At the PET-MAD-S 1.6 (machine-learned potential) level, neutral antisite Mg on the Ca sublattice (site 1 of 2) in In12MgCa3 in P4/mmm, #123 (32-atom cell, from the pure elements) shows a defect formation enthalpy ΔH_f of 1.45 eV. According to rev-vdW-DF2, neutral antisite Sn on the Ag sublattice in Sn5Ag in Fmmm, #69 (24-atom cell) has an electronic DOS in a window of about ±0.4 eV centered on the Fermi energy of 0.464 states/eV per atom. According to DD-r²SCANH, a neutral In-on-Al antisite in InGa3Al2N6 in P31m (36-atom cell) has a theoretical largest E_g near the Fermi energy of 3.743 eV and a theoretical energy separation between the highest filled and lowest empty states of 3.743 eV. According to TASK, a Pb-for-In substitution (next to 3 Ag and 9 In) in SnIn4Ag3 in P3m1, #156 (1 in 16) (remark: doubtful) has an electronic DOS in a window of about ±0.4 eV centered on the Fermi energy of 0.334 states/eV per atom. At the r²SCAN+SOC level, a neutral missing Sb atom (site 2 of 2) in GaIn3Sb4 in C2, #5 (24-atom cell) shows an electronic DOS in a window of about ±0.4 eV centered on the Fermi energy of 0.395 states/eV per atom. According to vdW-DF-cx, Zr2InS4 in P2/m has an electronic DOS in a window of about ±0.4 eV centered on the Fermi energy of 0.353 states/eV per atom. At the PET-OMat-S (machine-learned potential) level, Mg3RuPd2Ge3 in P-62m shows a volume per atom of 16.4 Å^3/atom. According to DFT-PBEsol, a Ga-for-Ta substitution in CoTa2 in I4/mcm, #140 (1 in 16) has an electronic DOS in a window of about ±0.4 eV centered on the Fermi energy of 0.920 states/eV per atom. At the HISS+SOC level, a 2D slab of Li2TeCl6 in P-31m, #162 (2 layers) shows a theoretical E_g of 3.74 eV. According to MACE-MPA-0 (machine-learned potential), an As-for-O substitution in SrBa2SeO6 in Fm-3m, #225 (1 in 24) has an energy of substitution of 6.05 eV. At the DFT-r2SCAN level, a Te-for-Br substitution (site 1 of 2) in InSr2KBr6 in R3, #146 (1 in 18) shows a net μ_spin per cell of 1 μB and a maximum spin magnetic moment on a single atom of 0.292 μB. According to DFT-r2SCAN, Pt8Sc2As in P4/mmm, #123 has a unit-cell parameter a of 3.983 Å and a cell parameter along the c axis of 11.12 Å. At the SevenNet-0 (machine-learned potential) level, InAl6N7 in Imm2 shows an isotropic shear modulus μ (Hill approximation) of 94.78 GPa, an E_Hill of 243.9 GPa, a Hill-averaged Poisson ratio of 0.286 and a calculated Vickers hardness (empirical relation) of 14.31 GPa. At the v2-sregTM level, neutral interstitial H in In3Zr in I4/mmm, #139 (36-atom cell) shows an electronic DOS in a window of about ±0.4 eV centered on the Fermi energy of 0.346 states/eV per atom. At the WC level, a (0 0 1)-oriented MoSc2O6 surface in P4_2/mnm, #136 (18.5 Å film) shows an ionization energy of 4.17 eV. At the PBEsol+DMFT level, a Se-for-Te substitution in V3Te in Pm-3n, #223 (1 in 8) shows a largest lasting magnetic moment of any d shell in the paramagnetic regime of 0.186 μB and a highest instantaneous on-site magnetic moment of the d electrons of 1.919 μB.